Calculated properties

H interstitial near the SiO$_2$/4H-SiC(11$\bar{2}$0) interface, depth of 2.2 Å in amorphous SiO$_2$ from interface 1, 1 O neighbor(s) in charge state +1, 1 O neighbor(s) in charge state -1; HSE06 (remark: one site in one model; a metastable level; the defect moves or rebonds away from this site; the H stays a proton, with its electrons on the stack's own atoms; its depth differs with its charge; this method missed its lab check); transition level above valence band of 4H-SiC (0/-1): 2.05 eV; transition level below conduction band of 4H-SiC (0/-1): 1.09 eV; transition level above valence band of amorphous SiO2 (0/-1): 4.41 eV; transition level below conduction band of amorphous SiO2 (0/-1): 3.06 eV
C interstitial near the Al$_2$O$_3$/4H-SiC(0001) interface, 4.4 Å into 4H-SiC from interface 1 (Si-face (0001), Al$_2$O$_3$/4H-SiC), 1 C + 2 Si bonds at q = +2, 1 C + 3 Si bonds at q = -2; r2SCAN (remark: one site in one model; the same calculation in HSE06 missed its lab check); transition level above valence band of 4H-SiC (+2/+1): 0.60 eV; transition level above valence band of 4H-SiC (+1/0): 1.20 eV; transition level above valence band of 4H-SiC (0/-1): 1.99 eV; transition level above valence band of 4H-SiC (-1/-2): 2.38 eV